First-principles data

[PBEsol] orthorhombic Ba2PtZn (Amm2, No. 38): volume per atom = 31 Å³ per atom
[HISS] trigonal Ta4NbVC3 (P3m1, No. 156): volume per atom = 13 Å³ per atom
[r2SCAN] trigonal CaInSnH (P3m1, No. 156): volume per atom = 23 Å³ per atom
[PBEsol] rhombohedral InGaZnO4 (IGZO) (R3m, No. 160), at 5 GPa: volume per atom = 11 Å³ per atom
[LDA] IrPt (Pmma): volume per atom = 14 Å³ per atom
[PBEsol] orthorhombic ThSF2 (Pmmn, No. 59): volume per atom = 16 Å³ per atom
[r²SCAN+rVV10] cubic MgTiIrZn (F-43m, No. 216): volume per atom = 15 Å³ per atom
[r²SCAN+rVV10] cubic TiMn2Ga (Fm-3m, No. 225), +2.4% biaxial strain in the (001) plane (remark: doubtful): volume per atom = 14 Å³ per atom
[SevenNet-0 (machine-learned potential)] InGa4N2As3 (R3m): volume per atom = 20 Å³ per atom
[PBEsol] monoclinic Cd2SnSe3S (Cm, No. 8): volume per atom = 28 Å³ per atom
[PET-MAD-S 1.6 (machine-learned potential)] GaB2As2Sb (P3m1): volume per atom = 18 Å³ per atom
[PBEsol] monoclinic Pb2SSe (C2/m, No. 12), -2% biaxial strain in the (001) plane: volume per atom = 26 Å³ per atom